- clean Si0.5Ge0.5(100)-p(2×2) with buckled dimers, surface Si atom (bonded to Si and 2 Ge, and to As of the adsorbate; 0.7 Å below the adsorbate-free surface's top heavy atom) beside intact adsorbed AsH3, coverage = 0.82/nm2: r²SCAN+rVV10 (remark: one random arrangement of the alloy; at best metastable, as a reacted form is lower) d_Si-Si 2.35 Å, distance from Si to its nearest bonded Ge neighbour 2.41 Å, d_max(Si–Ge) 2.51 Å, Si–As bond length to the adsorbate 2.42 Å
- clean (001) face of TiSi2 in the C54 structure, surface Si atom (bonded to Si and 4 Ti, and to W of the adsorbate; 0.1 Å below the adsorbate-free surface's top heavy atom) beside reacted WCl5 (split into Cl4W (on Si and Ti) and Cl (on Ti)), coverage = 0.64/nm2: r²SCAN+rVV10 (remark: the thin slab distorts; the surface is metastable, as it has a lower form; other products may be lower) d_Si-Si 2.42 Å, distance from Si to its nearest bonded Ti neighbour 2.53 Å, d_max(Si–Ti) 2.87 Å, Si–W bond length to the adsorbate 2.46 Å